We ran DFT-r2SCAN on CrRh2Sn in I4/mmm, #139 and found that its DOS near EF (about ±0.4 eV) is 0.514 states/eV per atom and its maximum local spin moment is 3.230 μ_B.